Calculated properties

Within HSE06, Al_Hg (site 3 of 3) in MgCd₄Hg₃S₈ (space group P3m1) (1-in-9 replacement) (remark: doubtful: it includes the strain energy of another functional's geometry) is found to have an energy of substitution of -1.45 eV.
Within MACE-MPA-0 (machine-learned potential), Ti_V in V₂MoB₆ (space group P6/mmm) (1-in-6 replacement) is found to have an energy of substitution of -1.24 eV.
Within r2SCAN, Mo_Ru in B2 VRu (space group Pm3̄m) (1-in-16 replacement) is found to have an energy of substitution of -0.52 eV.
Sr₂Bi₂O₂Te₃ (space group C2/m) was studied in HSE06 (remark: doubtful: it includes the strain energy of another functional's geometry), where its formation energy equals -1.42 eV per atom.